Calculated properties

When alpha-quartz GeO<sub>2</sub> (P3<sub>2</sub>21, no. 154) is calculated with PET-OMAD-S (machine-learned potential), the bulk modulus is 36 GPa. In experiments on it, the bulk modulus is 39.1 GPa (quartz structure, isothermal, neutron diffraction compression).

When BaZn<sub>2</sub>GaSn (I4mm, no. 107) is calculated with SevenNet-0 (machine-learned potential) (remark: doubtful: it relaxed to a cell whose proportions differ from the given one's by over 8%), the bulk modulus is 37 GPa.